DFT results

PET-MAD-S 1.6 (machine-learned potential) run on monoclinic Ag4Au5Zn (space group P2/m, #10), uniaxially strained by +0.5% along [100] finished: energy relative to the unstrained cell = 0.073 meV/atom, uniaxial stress, positive in tension = 0.266 GPa
PET-OMat-S+D3(BJ) (machine-learned potential) run on tetragonal Sc5InN6 (space group P4/mmm, #123) finished: volume = 11.5 Å³/atom
PBEsol+DMFT run on CaFeSb2O6 (space group R3) finished: largest lasting moment of a d shell in the paramagnet = 3.846 μB, largest instantaneous moment of a d shell = 3.869 μB
DFT (r2SCAN) run on trigonal TiVMo2N4 (space group P3m1, #156) finished: volume = 9.6 Å³/atom
mBJ run on trigonal SnSiO4 (space group P312, #149), +3% isotropic strain within the (0001) plane finished: mean electron effective mass = 0.89 m_e
hybrid DFT (HSE06) run on orthorhombic Al2Se3 (space group Pna21, #33), at 3 gigapascals finished: calculated smallest direct gap = 1.841 eV; vs experiment: Al2Se3 (wurtzite, P63mc) at ambient pressure: band gap = 3.1 eV (298 K)
r2SCAN+D3(BJ) run on triclinic C6H5FN2 (space group P-1, #2), at 1.5 gigapascals finished: volume = 9.1 Å³/atom
v2-sregTM run on LaTi2BiO6 (space group I4mm) finished: net magnetic moment = 0.09 μB/atom